DFT results

## SiAs2, neutral Si monovacancy (V_Si) (site 1 of 2) in a sheet, 48-atom supercell
r2SCAN+rVV10 results
ionization potential: 5.12 eV

## InS (No. 166), isolated sheet, 2-layer slab
r2SCAN+D3(BJ)-ATM+SOC results
ionization potential: 6.33 eV

## MoSeTe (No. 186), isolated sheet, 1-layer
rev-vdW-DF2 results
remark: doubtful
ionization potential: 5.72 eV

## CrK3H6 (110) (No. 225), 8.9 Å thick
GGA-PBEsol results
ionization potential: 3.56 eV

## GaAl4AsSb4 (Imm2), (100) surface, 8.6 Å film
rev-vdW-DF2 results
ionization potential: 5.07 eV

## InAlSe2 (C2/c), (001) surface, 22.1 Å film
LDA results
ionization potential: 5.03 eV

## Sn2PbTe3 (010) (No. 71), 9.5 Å thick
SCAN+rVV10 results
ionization potential: 4.34 eV

## AlBN2 (R3m), (11-20) surface, 7.1 Å film
sX-LDA results
ionization potential: 5.67 eV

## MnTlLi2Br6 (100) (No. 2), 10.4 Å thick
HSE06 results
remark: doubtful: the cells may differ in a second way, such as a distortion that only some of them made, so their differences needn't come from the stated change
ionization potential: 7.38 eV

## CdCaBaAs2 (100) (No. 36), 6.6 Å thick
GGA-PBEsol results
ionization potential: 3.77 eV

## Ga4AlPSb4 (Imm2), (100) surface, 4.2 Å film
r²SCAN results
ionization potential: 4.95 eV

## VHgO3 (No. 2), isolated sheet, 2-layer slab
N12-SX results
ionization potential: 8.21 eV

## CrSrBaO4 (010) (No. 11), 14.4 Å thick
GGA-PBEsol results
ionization potential: 3.00 eV

## PdPS (Pbcn), sheet, 1 layer
HSE06+D3 results
ionization potential: 6.45 eV

## RuK2Br6 (110) (No. 12), 11.7 Å thick
HSE06 results
ionization potential: 6.80 eV

## Ga6P5Sb (010) (No. 8), 17.6 Å thick
LDA results
ionization potential: 4.91 eV

## ordered In0.8Ga0.2P0.8As0.2 (100) (No. 119), 4.1 Å thick
PBEsol+D3 results
ionization potential: 5.15 eV

## Ag2WSe4, sheet
GGA-PBEsol results
ionization potential: 5.07 eV

## Ga2Al3As5 (Cm), (010) surface, 6.0 Å film
r²SCAN results
ionization potential: 5.50 eV

## stannite CuZn2InS4 (I-42m), (100) surface, 10.8 Å film
r2SCAN+D3(BJ)-ATM+SOC results
ionization potential: 5.23 eV

## CsPSSe2 (110) (No. 71), 5.7 Å thick
HISS results
ionization potential: 5.95 eV

## ordered Ga0.6Al0.4P0.6Sb0.4 (100) (No. 44), 6.1 Å thick
HSE06 results
ionization potential: 5.60 eV

## AlGa5N3As3 (10-10) (No. 157), 10.7 Å thick
HISS results
remark: doubtful: this k-mesh is coarse for a metal
ionization potential: 4.97 eV

## MgCd2Hg2Te5 (Imm2), (100) surface, 9.2 Å film
HSE06 results
ionization potential: 5.67 eV